DFT results

Within r²SCAN+U, Ca2MnTiO6 (space group P21/c) is found to have a minimum Mn–O interatomic distance of 1.90 angstrom, a minimum Ti–O interatomic distance of 1.95 angstrom and a minimum Ca–O interatomic distance of 2.34 angstrom. C40 TiSi2 (space group P6222) was studied in r2SCAN, where its Si–Si nearest-neighbor distance equals 2.55 angstrom and its minimum Ti–Si interatomic distance equals 2.58 angstrom. Within r2SCAN, Ba3InB9O18 (space group P63/m) is found to have a minimum B–O interatomic distance of 1.32 angstrom, a minimum In–O interatomic distance of 2.17 angstrom and a minimum Ba–O interatomic distance of 2.70 angstrom. BiScUO6 (space group P-31c) was studied in r2SCAN, where its minimum U–O interatomic distance equals 2.08 angstrom, its minimum Sc–O interatomic distance equals 2.11 angstrom and its minimum Bi–O interatomic distance equals 2.40 angstrom.